First-principles data

1. MoOBr* → MoO* + Br* on the Mo/N-terminated β-Mo2N(001) surface: harmonic transition-state theory on optB88-vdW//rev-vdW-DF2 (remark: the same calculation in rev-vdW-DF2 missed its lab check on barriers; the saddle has no imaginary mode on a rigid slab) log10 of the forward rate constant in s⁻¹ at 200 °C 5.1, log10 of the forward rate constant in s⁻¹ at 300 °C 6.5, log10 of the forward rate constant in s⁻¹ at 400 °C 7.4, log10 of the site-normalized backward rate constant in s⁻¹ at unit coverages, 300 °C 11.7
2. the reaction TiCl4* + SiH3* → TiCl3* + SiH3Cl* on Si-terminated TiSi(210) (axes b < c < a): harmonic transition-state theory on rev-vdW-DF2 (remark: this method missed its lab check on barriers) log10 of the forward reaction rate per site in s⁻¹ at unit coverages and 200 °C 4.0, log10 of the forward reaction rate per site in s⁻¹ at unit coverages and 300 °C 5.6, log10 of the forward reaction rate per site in s⁻¹ at unit coverages and 400 °C 6.7, log10 of the site-normalized backward rate constant in s⁻¹ at unit coverages, 300 °C 6.2
3. the reaction SiCl3CH3* → SiCl2CH3* + Cl* on Si-terminated tetragonal WSi2(112): harmonic transition-state theory on optB88-vdW//rev-vdW-DF2 (remark: the same calculation in rev-vdW-DF2 missed its lab check on barriers) log10 of the forward rate constant in s⁻¹ at 200 °C 5.6, log10 of the forward rate constant in s⁻¹ at 300 °C 6.8, log10 of the forward rate constant in s⁻¹ at 400 °C 7.6, log10 of the site-normalized backward rate constant in s⁻¹ at unit coverages, 300 °C -4.9, log10 of the fraction of gas-phase collisions with the surface that lead to reaction at 300 °C -4.9
4. the reaction CCHCHCHCO* → CCHCCHCO* + H* on Co(0001): harmonic transition-state theory on RPBE//rev-vdW-DF2 log10 of the forward rate constant in s⁻¹ at 200 °C 7.2, log10 of the forward rate constant in s⁻¹ at 300 °C 8.2, log10 of the forward rate constant in s⁻¹ at 400 °C 9.0, log10 of the site-normalized backward rate constant in s⁻¹ at unit coverages, 300 °C 8.4
5. the reaction SiClOH* → OH* + SiCl* on Mo/Si-terminated tetragonal MoSi2(110): harmonic transition-state theory on r²SCAN+rVV10//rev-vdW-DF2 (remark: the same calculation in rev-vdW-DF2 missed its lab check on barriers) log10 of the forward rate constant in s⁻¹ at 200 °C 2.7, log10 of the forward rate constant in s⁻¹ at 300 °C 4.3, log10 of the forward rate constant in s⁻¹ at 400 °C 5.4, log10 of the site-normalized backward rate constant in s⁻¹ at unit coverages, 300 °C 5.5
6. reaction Rh(MeCp)(chd)* → Rh(cyclo[CH2CHCHCHCHCH])(MeCp)* + H* on Rh(111), chd: 1,3-cyclohexadiene: harmonic transition-state theory on RPBE//rev-vdW-DF2 (remark: the reactant is unbound in this method, so this means little) log10 of the forward rate constant in s⁻¹ at 200 °C 7.5, log10 of the forward rate constant in s⁻¹ at 300 °C 8.4, log10 of the forward rate constant in s⁻¹ at 400 °C 9.1
7. *AlH2Cl → *AlH2 + *Cl over Cu(111): harmonic transition-state theory on RPBE//rev-vdW-DF2 log10 of the forward rate constant in s⁻¹ at 200 °C 4.8, log10 of the forward rate constant in s⁻¹ at 300 °C 6.2, log10 of the forward rate constant in s⁻¹ at 400 °C 7.2, log10 of the site-normalized backward rate constant in s⁻¹ at unit coverages, 300 °C 12.0, log10 of the fraction of gas-phase collisions with the surface that lead to reaction at 300 °C -2.1
8. the reaction Ru(Cp)* + O* → Ru(cyclo[CCHCHCHCH])* + OH* on Ru(10-15): harmonic transition-state theory on RPBE//rev-vdW-DF2 (remark: the barrier may be far too high, as the path may not begin at the reactant's lowest pose) log10 of the forward reaction rate per site in s⁻¹ at unit coverages and 200 °C -2.6, log10 of the forward reaction rate per site in s⁻¹ at unit coverages and 300 °C 0.1, log10 of the forward reaction rate per site in s⁻¹ at unit coverages and 400 °C 2.0, log10 of the site-normalized backward rate constant in s⁻¹ at unit coverages, 300 °C 4.6
9. *SiH3Cl → *SiH3 + *Cl over Mo(110): harmonic transition-state theory on RPBE//rev-vdW-DF2 (remark: it probably has a faster way to split; the saddle is mainly another motion than the bond's breaking) log10 of the forward rate constant in s⁻¹ at 200 °C 8.2, log10 of the forward rate constant in s⁻¹ at 300 °C 8.9, log10 of the forward rate constant in s⁻¹ at 400 °C 9.4, log10 of the site-normalized backward rate constant in s⁻¹ at unit coverages, 300 °C 2.6, log10 of the fraction of gas-phase collisions with the surface that lead to reaction at 300 °C 0.0
10. Ti(NH3)F3* → Ti(NH2)(HF)F2* on N/Ti-terminated TiN(100): harmonic transition-state theory on optB88-vdW//rev-vdW-DF2 (remark: the same calculation in rev-vdW-DF2 missed its lab check on barriers; no saddle, and the path may rise further) log10 of the forward rate constant in s⁻¹ at 200 °C -3.1, log10 of the forward rate constant in s⁻¹ at 300 °C -0.3, log10 of the forward rate constant in s⁻¹ at 400 °C 1.6, base-10 logarithm of the reverse reaction rate constant in s⁻¹ at 300 °C 11.6
11. the reaction CH3CHCH2* → CH3CHCH* + H* on Al/Sc-terminated Al3Sc(111): harmonic transition-state theory on rev-vdW-DF2 (remark: this method missed its lab check on barriers) log10 of the forward rate constant in s⁻¹ at 200 °C 5.1, log10 of the forward rate constant in s⁻¹ at 300 °C 6.5, log10 of the forward rate constant in s⁻¹ at 400 °C 7.5, log10 of the site-normalized backward rate constant in s⁻¹ at unit coverages, 300 °C 5.0, log10 of the fraction of gas-phase collisions with the surface that lead to reaction at 300 °C -3.8
12. CCHCHCHC* → CHCHC* + CHC* on Si-terminated NiSi2(111): harmonic transition-state theory on optB88-vdW//rev-vdW-DF2 (remark: the same calculation in rev-vdW-DF2 missed its lab check on barriers; the surface itself rearranges) log10 of the forward rate constant in s⁻¹ at 200 °C 0.1, log10 of the forward rate constant in s⁻¹ at 300 °C 2.3, log10 of the forward rate constant in s⁻¹ at 400 °C 3.9
13. reaction Ti(N(CH3)2)2(C2H5)Cl* → Ti(N(CH3)2)2(C2H4)Cl* + H* on Al-terminated Al3Ti(110): harmonic transition-state theory on RPBE//rev-vdW-DF2 (remark: further bonds break past the saddle) log10 of the forward rate constant in s⁻¹ at 200 °C 8.0, log10 of the forward rate constant in s⁻¹ at 300 °C 8.8, log10 of the forward rate constant in s⁻¹ at 400 °C 9.4, log10 of the site-normalized backward rate constant in s⁻¹ at unit coverages, 300 °C 12.5
14. reaction Ir(MeCp)(cod)* → Ir(MeCp)* + cod* on Ir(211), cod: 1,5-cyclooctadiene: harmonic transition-state theory on rev-vdW-DF2 (remark: this method missed its lab check on barriers; DFT didn't follow the whole path; an earlier saddle may be higher) log10 of the forward rate constant in s⁻¹ at 200 °C 5.6, log10 of the forward rate constant in s⁻¹ at 300 °C 7.0, log10 of the forward rate constant in s⁻¹ at 400 °C 8.0, log10 of the site-normalized backward rate constant in s⁻¹ at unit coverages, 300 °C -6.5, log10 of the fraction of gas-phase collisions with the surface that lead to reaction at 300 °C 0.0
15. breakup of surface-bound HCN into an adsorbed CN fragment and one hydrogen adatom on the scandium/silicon-terminated (010) face of ScSi (c the shortest axis, b the longest): harmonic transition-state theory on rev-vdW-DF2 (remark: this method missed its lab check on barriers; the program warned about an electronic state) log10 of the forward rate constant in s⁻¹ at 200 °C 8.7, log10 of the forward rate constant in s⁻¹ at 300 °C 9.5, log10 of the forward rate constant in s⁻¹ at 400 °C 10.1, log10 of the site-normalized backward rate constant in s⁻¹ at unit coverages, 300 °C 2.9, log10 of the fraction of gas-phase collisions with the surface that lead to reaction at 300 °C 0.0
16. reaction Al(C2H5)(EtCp)* → Al(C2H5)* + (EtCp)* on Al/Ni-terminated NiAl(110): harmonic transition-state theory on RPBE//rev-vdW-DF2 log10 of the forward rate constant in s⁻¹ at 200 °C 7.7, log10 of the forward rate constant in s⁻¹ at 300 °C 8.5, log10 of the forward rate constant in s⁻¹ at 400 °C 9.1, log10 of the site-normalized backward rate constant in s⁻¹ at unit coverages, 300 °C 9.4
17. dissociation of adsorbed CN into C and N adatoms on the Al-terminated Al3Ta(110) surface: harmonic transition-state theory on optB88-vdW//rev-vdW-DF2 (remark: the same calculation in rev-vdW-DF2 missed its lab check on barriers) log10 of the forward rate constant in s⁻¹ at 200 °C -0.9, log10 of the forward rate constant in s⁻¹ at 300 °C 1.5, log10 of the forward rate constant in s⁻¹ at 400 °C 3.2, log10 of the site-normalized backward rate constant in s⁻¹ at unit coverages, 300 °C 3.1
18. reaction CH3CHNHCH3(a) → CH3CNHCH3(a) + H(a) on δ-Ni2Si(100), Ni termination, b < a < c axis convention: harmonic transition-state theory on RPBE//rev-vdW-DF2 log10 of the forward rate constant in s⁻¹ at 200 °C 7.9, log10 of the forward rate constant in s⁻¹ at 300 °C 8.9, log10 of the forward rate constant in s⁻¹ at 400 °C 9.7, log10 of the site-normalized backward rate constant in s⁻¹ at unit coverages, 300 °C 7.8
19. reaction OH* → H* + O* on Co/Si-terminated CoSi(100) precovered with 15.4 Si per nm², in-plane cell area 1.17 nm²: harmonic transition-state theory on RPBE//rev-vdW-DF2 (remark: the surface itself rearranges; the barrier may be too high, as the path starts above the reactants' lowest state) log10 of the forward rate constant in s⁻¹ at 200 °C -1.9, log10 of the forward rate constant in s⁻¹ at 300 °C 0.5, log10 of the forward rate constant in s⁻¹ at 400 °C 2.3
20. the reaction CH3C(CH2)CCH* → CH2C(CH2)CCH* + H* on Ru/Si-terminated CsCl-type RuSi(110): harmonic transition-state theory on r²SCAN+rVV10//rev-vdW-DF2 (remark: the same calculation in rev-vdW-DF2 missed its lab check on barriers) log10 of the forward rate constant in s⁻¹ at 200 °C 0.2, log10 of the forward rate constant in s⁻¹ at 300 °C 2.5, log10 of the forward rate constant in s⁻¹ at 400 °C 4.1, log10 of the site-normalized backward rate constant in s⁻¹ at unit coverages, 300 °C 8.8, log10 of the fraction of gas-phase collisions with the surface that lead to reaction at 300 °C 0.0
21. decomposition of adsorbed SiI2N(C(CH3)(NCH3))(CH3) to adsorbed SiIN(C(CH3)(NCH3))(CH3) and adsorbed I over the Ni/Si-terminated (111) surface of NiSi: harmonic transition-state theory on RPBE//rev-vdW-DF2 log10 of the forward rate constant in s⁻¹ at 200 °C 11.1, log10 of the forward rate constant in s⁻¹ at 300 °C 11.3, log10 of the forward rate constant in s⁻¹ at 400 °C 11.5, log10 of the site-normalized backward rate constant in s⁻¹ at unit coverages, 300 °C 3.1
22. reaction ZrCl4* + Si* → ZrCl3* + SiCl* on Si-terminated ZrSi2(021) (axes c < a < b): harmonic transition-state theory on rev-vdW-DF2 (remark: this method missed its lab check on barriers) log10 of the forward reaction rate per site in s⁻¹ at unit coverages and 200 °C 5.7, log10 of the forward reaction rate per site in s⁻¹ at unit coverages and 300 °C 6.9, log10 of the forward reaction rate per site in s⁻¹ at unit coverages and 400 °C 7.8, log10 of the site-normalized backward rate constant in s⁻¹ at unit coverages, 300 °C 3.8
23. CHOH_ads → COH_ads + H_ads on silicon-terminated TiSi2(111) with the C54 structure: harmonic transition-state theory on r²SCAN+rVV10//rev-vdW-DF2 (remark: the same calculation in rev-vdW-DF2 missed its lab check on barriers) log10 of the forward rate constant in s⁻¹ at 200 °C 6.3, log10 of the forward rate constant in s⁻¹ at 300 °C 7.5, log10 of the forward rate constant in s⁻¹ at 400 °C 8.4, log10 of the site-normalized backward rate constant in s⁻¹ at unit coverages, 300 °C 7.8
24. the reaction cyclo[CH(SiH)CHCHCHCH]* → (Cp)* + SiH* on Si-terminated TaSi2(10-12): harmonic transition-state theory on RPBE//rev-vdW-DF2 log10 of the forward rate constant in s⁻¹ at 200 °C 8.4, log10 of the forward rate constant in s⁻¹ at 300 °C 9.5, log10 of the forward rate constant in s⁻¹ at 400 °C 10.3, log10 of the site-normalized backward rate constant in s⁻¹ at unit coverages, 300 °C 8.1